gaseous Al(OMe)3, name: trimethoxoaluminium / binary-encounter-Bethe (BEB) theory on G0W0 levels//ωB97X-D3(BJ) (remark: not checked against measurements) / total electron impact ionisation cross-section at 12 eV 0.392 Å² / total electron impact ionisation cross-section at 15 eV 1.77 Å² / total electron impact ionisation cross-section at 20 eV 5.29 Å² / total electron impact ionisation cross-section at 30 eV 10.7 Å² / total electron impact ionisation cross-section at 50 eV 15.6 Å² / total electron impact ionisation cross-section at 70 eV 16.9 Å²